First-principles data

Formula; Space group; Functional; θ_D from elastic constants [K]
cesium lithium cadmium oxide CsLiCdO2; C2/m; GGA-PBEsol; 207.2
Mg2VO4; C2/m; GGA-PBEsol; 512.1
KC2O2; C2/m; GGA-PBEsol; 218.9
HfZr3Au4Al4; Imm2; MACE-MPA-0 (machine-learned potential); 295.9